1. transformation of H$_{2}$O$_{2}$ plus Si(OH)$_{3}$(SiH$_{2}$F) into H$_{2}$O plus Si(OH)$_{3}$(OSiH$_{2}$F) under aqueous conditions, in pure water, 1 M undissociated molecules, continuum solvation only: LC-ωPBE-D3(BJ)/SMD//B3LYP-D4 (remark: checked against only a few measurements) reaction free energy at 25 °C -569.8 kJ/mol
2. a-InGaZnO (In:Ga:Zn = 2:1:2), Zn atom (neighbours O at 1.87, 1.94 and 2.01 Å; H at 1.62 Å; nearest metal Zn at 2.70 Å; 1.62 Å from the defect) at an O vacancy holding two H (charge 0; as two H on metals; the missing O was bonded to 2 In and 1 Zn; nearest metals Zn at 2.0 Å, In at 2.1 Å, Zn at 2.9 Å, In at 3.1 Å and Zn at 3.4 Å): r2SCAN (remark: such values missed their lab check; a learned potential made the glass; includes a lasting rearrangement of the glass) ⁶⁷Zn C_Q 12.1 MHz, electric-field-gradient (EFG) asymmetry η 0.17
3. gas-phase dissociation Si(OMe)3(Me-amd)⁻ → Si(OMe)3⁻ + Me-amd, Me-amd: N,N'-dimethylacetamidinato: ωB97M-V//ωB97X-D3(BJ) (remark: not checked against measurements; the ion is at best metastable; a dipole-bound anion wouldn't show in this basis) dissociation energy (T = 0 K) 2.39 eV
4. MgO in Fm-3m, N on O's site next to interstitial H, charge -1, spin 1/2, about Cs symmetry, nucleus: Mg with 1 H at 1.85 Å, 1 N at 2.03 Å and 5 O at 2.09 to 2.26 Å, 1.85 Å from the atom with the most spin: r2SCAN on HSE06 geometries (remark: this charge is never the stable one) ²⁵Mg quadrupolar coupling constant C$_{Q}$ -10.2 MHz, integrated spin magnetization in the atom's Voronoi volume 0.001 electrons
5. HfZrO4 in P21, Pt on Hf's site, an ordered alloy: r2SCAN Q$_{Bader}$(Pt), q = +2 1.92 e, Q$_{Bader}$(Pt), q = 0 1.62 e, Q$_{Bader}$(Pt), q = -1 1.31 e, Q$_{Bader}$(Pt), q = -2 0.89 e, Q$_{Bader}$(Pt), q = -4 0.05 e
6. amorphous La2Si2O7, reaction Si-O + NH3 → Si-NH2 + H-O of one molecule with one Si-O bond, at the bond with the lowest transition state found: r2SCAN on r2SCAN+rVV10 geometries (remark: barely checked against measurements; a learned potential made the glass; probably about 0.2 eV too low, to judge by coupled cluster on molecules; the search is unsure in glasses with a metal; includes the molecule's move from another atom, where it may react more easily) E$_{a}$ (from the molecule's lowest state next to the bond) 0.94 eV
7. hydroxylated monoclinic HfO$_{2}$($\bar{1}$11), with 2.3 terminal OH and 2.3 bridging OH per nm², reaction O-H* + O-ZrCl3* → (O)2ZrCl2* + HCl (later ligand exchange; following O-H* + ZrCl4 → O-ZrCl3* + HCl; the grafted Zr is bonded to two O and one OH of the surface), 1.31 nm² supercell: HSE06-D3(BJ)//r2SCAN+rVV10 calculated E$_{LUMO}$ − E$_{HOMO}$ of the thin slab before the step (surface states counted) 5.79 eV, highest occupied level of the slab relative to the vacuum level before the reaction -8.49 eV, lowest unoccupied orbital energy of the unreacted slab on the vacuum scale -2.70 eV, calculated HOMO–LUMO gap of the thin slab at the TS (including surface states) 5.54 eV, calculated HOMO–LUMO gap of the thin slab after reaction (including surface states, any gaseous by-product removed) 5.33 eV, position of the slab's highest filled level on the vacuum scale following the reaction and release of any volatile product -8.56 eV
8. the product complex of the gas-phase protolysis NiCp2 + CH3CH2OH → Ni(CH3CH2O)Cp + CpH, triplet: r2SCAN-D4//ωB97X-D3(BJ) (remark: not checked against measurements) ΔH(298 K) relative to separated reactants 51.8 kJ/mol
9. clean α-Al$_{2}$O$_{3}$(1$\bar{1}$02) surface, etch step CHF3(g) → CHF2 (on 1 Al and 1 O) + F (on 1 Al) (CHF3 breaking its C-F bond), 1.22 nm² surface cell: r2SCAN+rVV10 (remark: not checked against measurements) E$_{act}$ (adsorbed reactants → TS) 1.42 eV, transition-state energy relative to the separated reactants 0.59 eV, reverse activation barrier 2.48 eV, effective barrier (largest energy rise from an earlier to a later state along the pathway) 1.42 eV
10. gas-phase dissociation GeMe3(NiPr2)⁺ → GeMe2(NiPr2) + CH3⁺: ωB97M-V//ωB97X-D3(BJ) (remark: not checked against measurements) dissociation energy (T = 0 K) 6.06 eV
11. amorphous SiO$_{2}$ with a surface OH concentration of 4.1 × 10¹⁴ cm⁻², etch step (*O)2SiF2 + Cl2(g) → (*O)SiClF2 + *OCl (Cl2 breaking the Si-O back bond; once the site has reacted with 1 HF), Si site with initial bond lengths Si-F 1.57, 1.58 Å and Si-O 1.60, 1.61 Å, breaking the 1.60 Å bond, 1.45 nm² cell: r2SCAN+rVV10 (remark: not checked against measurements; one patch of a glass that a learned potential made; one site of one small amorphous model; the surface is metastable, as it has a lower form) reactant adsorption energy (negative if bound) -0.47 eV, ΔE$_{rxn}$ from isolated reactants to product 1.12 eV, ΔE$_{r}$ for the best of the sites examined (separated reactants to product) 0.96 eV
12. beta-Si$_{3}$N$_{4}$ in P6$_{3}$/m, C at the Si position (C$_{Si}$), spin-polarized, total moment 1 μB at charge state +1 and 0 μB at charge state 0: r2SCAN (remark: one vibration describes it poorly; one charge would lose its carrier to a band; from an extrapolated curve; such values missed their lab check) Huang-Rhys parameter for charge state +1, from the relaxed geometry of charge state 0 23
13. Mn_4 cluster on 1L-MoSe$_{2}$, unreacted on the surface: PBEsol (remark: the same calculation in r2SCAN+rVV10 missed its lab check) flat-lying to heaped or upright conversion energy -0.50 eV
14. pristine platinum (111) substrate, surface Pt atom (bonded to 9 Pt, and to N of the adsorbate; 0.2 Å above the adsorbate-free surface's top heavy atom) beside reacted NF3 (split into FN (on Pt) and 2 × F (on Pt)), coverage 0.94 × 10¹⁴ cm⁻²: RPBE ΔSCF on r2SCAN+rVV10 geometries (remark: its lab check passed, but had no case like this; other products may be lower) Pt 4f7/2 binding energy (referenced to the Fermi level, calibrated to one measured line) 72.43 eV, E$_{B}$(Pt 4f7/2) − E$_{B}$(substrate Pt 4f7/2) 1.36 eV
15. pristine copper (111) substrate, C atom (in C10H14CuO4; bonded to H and 2 C, and to Cu of the surface) of the adsorbed product of the step Cu(acac)2 → Cu(acac)* + acac*, coverage 1.14 × 10¹⁴ cm⁻²: RPBE ΔSCF on r2SCAN+rVV10 geometries (remark: not checked against measurements; the product may have lower forms) work-function-corrected C 1s binding energy shift vs. C with 4 bonded H neighbours in CH$_{4}$ vapour (Φ of the adsorbate-free surface added) -2.38 eV
16. amorphous In-Ga oxide (In:Ga = 2:1), O atom (bonded to 2 In and 1 Ga at 1.90 to 2.30 Å), defect-free, quenched sample 7: r2SCAN with semicore states (remark: such values missed their lab check; a learned potential made the glass; the sign means little, as η is near 1) nuclear quadrupole coupling constant C_Q of ¹⁷O -3.40 MHz
17. Si(100)-(2×1):H with one H per dimer atom, etch step (*Si)2(*SiH)Si(NH2) + HCl(g) → (*Si)2SiCl(NH2) + *SiH2 (HCl breaking the Si-Si dimer bond), 1.18 nm² surface cell: r2SCAN+rVV10 (remark: this method missed its lab check on barriers; a higher saddle may lie on the way; a proton is already shared or passed in the adsorbed state) E$_{act}$ (adsorbed reactants → TS) 1.39 eV
18. aqueous Si-O scission with H$_{3}$PO$_{4}$ as the etching species (Si(OH)$_{3}$-OSiH$_{3}$ cluster for SiO$_{2}$), 1 M etchant, 6 more waters treated explicitly, associative channel: LC-ωPBE-D3(BJ)/SMD//B3LYP-D4 (remark: this method missed its lab check) Gibbs free energy of the reactant complex relative to the separated reactants at 25 °C 20.9 kJ/mol, free energy of the Si–O bond-forming transition state TS1 relative to the isolated reactants at 25 °C 61.5 kJ/mol, Gibbs free energy of the first intermediate (adduct) relative to the separated reactants at 25 °C 53.3 kJ/mol, free energy at 25 °C of the third activated complex (cleavage of the Si-O bond) with the separated reactants taken as zero 70.9 kJ/mol, G(product complex) − G(separated reactants) at 25 °C 35.0 kJ/mol
19. Al(C$_{2}$H$_{5}$)Cl$_{2}$ on the Al-terminated (10$\bar{1}$1) surface of Ni$_{2}$Al$_{3}$: r2SCAN+rVV10//rev-vdW-DF2 (remark: the same calculation in rev-vdW-DF2 missed its lab check on binding energies) harmonic ΔG$_{ads}$ at 200 °C, 10 Pa -1.16 eV, harmonic ΔG$_{ads}$ at 300 °C, 10 Pa -0.89 eV, harmonic ΔG$_{ads}$ at 400 °C, 10 Pa -0.62 eV
20. gas-phase dissociation Ti(CH2Ph)Cl3⁺ → TiCl3 + CH2Ph⁺: ωB97M-V//ωB97X-D3(BJ) (remark: not checked against measurements) dissociation energy (T = 0 K) 0.67 eV
21. interstitial H in amorphous In-Sb oxide (In:Sb = 5:1), charge +1, as a hydroxyl whose O is bonded to In at 2.13 Å, In at 2.21 Å, In at 2.29 Å, with the next O 1.88 Å from H: r2SCAN (remark: a learned potential made the glass; this method's wavenumbers just missed their lab check) calculated harmonic O-H stretch frequency 3502 cm⁻¹, length of the O–H bond 0.978 Å, net charge on H by Bader partitioning 0.61 e
22. gas-phase proton-transfer reaction Si(OCH$_{3}$)$_{4}$ + N$_{2}$H$_{4}$ → Si(NHNH$_{2}$)(OCH$_{3}$)$_{3}$ + CH$_{3}$OH: PBE0-D3(BJ)//ωB97X-D3(BJ) 298 K reaction enthalpy 45.8 kJ/mol
23. an O vacancy with added 2 H near the interface of amorphous HfO2 on amorphous SiO2, 2.7 Å into the amorphous HfO2 from interface 1: HSE06 (remark: one site in one model; the passivant doesn't stay bonded at the defect; this method missed its lab check) (+4/+2) charge transition level above the VBM of amorphous HfO$_{2}$ 2.63 eV
24. the reaction (CH3)2NNH2* → N(CH3)2* + NH2* on Ru(0001) precovered with 4.9 C2H5 per nm², 1.02 nm² cell: harmonic transition-state theory on optB88-vdW//rev-vdW-DF2 (remark: the same calculation in rev-vdW-DF2 missed its lab check on clean surfaces' barriers; the layer has a lower arrangement that the search missed; the barrier may be too high, as the path starts above the reactants' lowest state; the search may have missed a lower arrangement of the layer; any barrier to entering the layer is left out; may be too fast, as any rise to the separated fragments isn't counted) log10 γ (reaction probability per gas-phase collision with the surface, no blocking by the layer, 300 °C) -1.9
25. bond-breaking step Al(CH$_{3}$)$_{2}$Cl* → Al(CH$_{3}$)Cl* + CH$_{3}$* on the Al/Cu-terminated (101) slab of θ-CuAl$_{2}$: optB88-vdW//rev-vdW-DF2 (remark: the same calculation in rev-vdW-DF2 missed its lab check) barrier height from the adsorbed reactant to the transition state 0.45 eV, transition-state energy relative to the gas-phase reactant -0.85 eV
26. tetragonal Al$_{3}$Hf in I4/mmm, freestanding nanowire (growth direction [110], diameter 1.28 nm), D022, 42 atoms/period, Al$_{31}$Hf$_{11}$, 300 K, longitudinal current, site-resolved by projection onto spheres around each atom: r2SCAN ballistic conductance fraction at undercoordinated sites 79.0 %
27. a-InGaZnO (In:Ga:Zn = 1:3:2), Ga atom (bonded to 4 O at 1.82 to 1.86 Å) (the 3rd highest in coupling of 3 such), quenched sample no. 8, free of defects: LAK on r2SCAN geometries (remark: such values missed their lab check; a learned potential made the glass) ⁷¹Ga quadrupolar coupling constant C_Q -8.8 MHz
28. reaction Ni(CH3N(CH3)CH2C(CH3)O)(dmap)* → Ni(dmap)* + CH3N(CH3)CH2C(CH3)O* on Ni/Si-terminated NiSi(010) (axes b < a < c), dmap: 1-dimethylamino-2-propoxide: r2SCAN+rVV10//rev-vdW-DF2 (remark: this method puts whole depositions too far uphill) ΔE of reaction with adsorbates at infinite separation -2.47 eV
29. orthorhombic PbZrO$_{3}$, W at the Pb position (W$_{Pb}$), 4h Wyckoff site, 8 O neighbours, mean distance 2.73 Å: r2SCAN (remark: this charge state isn't settled) Q$_{Bader}$(W), q = +4 3.10 e, Q$_{Bader}$(W), q = +2 2.31 e, Q$_{Bader}$(W), q = -1 1.25 e, Q$_{Bader}$(W), q = -2 0.93 e, Q$_{Bader}$(W), q = -4 0.58 e
30. monoclinic ZrO2 in P21/c, As on Zr's site, net spin 1 μB at charge -2 and 0 μB at charge -3: HSE06 (remark: one charge is never the lowest (negative U); the same atoms are lower as another defect) ε(2−/3−) − E$_{v}$ 4.86 eV, E$_{c}$ − ε(2−/3−) 0.43 eV
31. hexagonal TaB$_{2}$ in P6/mmm, interstitial Mn atom (Mn$_{i}$): PBEsol on r2SCAN geometries (remark: not checked against measurements; it pushes an atom of B off its site) E$_{sol}$(Mn) vs. bulk Mn 5.25 eV
32. cubic diamond (C), substitutional Fe atom (Fe$_{C}$), charge +1, spin 1/2, about D2d symmetry, nucleus: C with 4 C at 1.51 to 1.55 Å, 2.54 Å from the atom with the most spin, mean of 4 alike: r2SCAN on HSE06 geometries integrated spin magnetization in the atom's Voronoi volume 0.018 electrons